Simulation summary

Compound	Space group	Method	Calculated direct–fundamental quasiparticle gap difference (G₀W₀, electron–hole interaction neglected) [eV]
CsBi2F7	Pmmn	G0W0@r2SCAN	0.00
hexagonal magnesium boron nitride	-	G0W0@r2SCAN	0.00
CdRh$_2$O$_4$	Fd$\bar{3}$m	G0W0@r2SCAN	0.00